Calculated properties

crystal, case, functional, remark, result
α-cristobalite SiO₂(101) terminated by 4.9 non-geminal single silanol groups per nm², "reaction O-WF5* + BEt3 → O-WEtF4* + BEt2F (ligand swap with a co-reactant; following O-H* + WF6 → O-WF5* + HF; the grafted W is bonded to one O of the surface), periodic surface cell, 1.63 nm²", rev-vdW-DF2//r2SCAN+rVV10, not checked against measurements, "activation energy with respect to the adsorbed reactant 1.31 eV; transition-state energy relative to the separated reactants 0.83 eV; backward barrier from the adsorbed products 0.98 eV; overall activation energy, largest rise from any state to a later one, with desorption included 1.31 eV"
"Si(100)-(2×1) slab fully H-capped at the dimers, one H per dimer atom", "etch step (*Ge)(*Si)(*SiH)SiF + HF(g) → (*Ge)(*SiH)SiF2 + *SiH (HF breaking the Si-Si back bond; Ge in place of one of the site's Si neighbours), 1.18 nm^2 surface supercell", RPBE//r2SCAN+rVV10, r2SCAN+rVV10 missed its lab check on barriers, "reaction barrier with respect to the adsorbed reactant 1.59 eV; transition-state energy relative to the separated reactants 1.52 eV; reverse activation barrier, E_a,rev 1.90 eV"
"fluorinated monoclinic HfO2(-111), with 18.3 F per nm²", "ligand transfer F* + Hhfac → hfac* + HF, which hands hfac to a top Hf atom (originally bonded to 5 F and 3 O), 1.31 nm² cell", r2SCAN+rVV10, "this method missed its lab check on barriers; the barrier may be largely the molecule's release from another site; the starting site has a lower form; the surface is metastable, as it has a lower form", "reaction barrier with respect to the adsorbed reactant 1.24 eV; transition-state energy relative to the separated reactants 0.33 eV; activation energy of the reverse reaction, measured from an intermediate 1.08 eV"
β-Si₃N₄(0001) passivated by 6.0 NH₂ and 6.0 NH per nm², "etch step (*N)Si(OH)3 + HCOOH(g) → *NH + Si(OCHO)(OH)3(g) (HCOOH breaking the last Si-N back bond; once the site has reacted with 2 H2O), 1.50 nm^2 surface supercell", HSE06-D3(BJ)//r2SCAN+rVV10, r2SCAN+rVV10 missed its lab check on barriers, reaction barrier with respect to the adsorbed reactant 1.74 eV; transition-state energy relative to the separated reactants 0.84 eV; backward barrier from the adsorbed product state 1.98 eV